Calculated properties

Formula; Symmetry; Method; Result
Zr6C5O; C2/m; DFT (r2SCAN); theoretical Eg 0.00 eV
C4AF; Pmc2_1; r2SCAN+U; "site magnetic moment (max.) 3.71 μ_B; Js 0.00 T; min(E_non-FM) − EFM -103 meV per magnetic atom"